* h-boron nitride, N-on-B antisite defect, at the measured lattice, charge +1, spin 1/2, about D3h symmetry, nucleus: B with 3 N at 1.44 to 1.45 Å, 4.41 Å from the atom with the most spin, mean of 6 alike: hybrid DFT (HSE06) (remark: in a test radical the isotropic part was over 25% off the all-electron value) isotropic ¹¹B hyperfine coupling constant 0.03 MHz, b(¹¹B) (A∥ = a + 2b) 0.26 MHz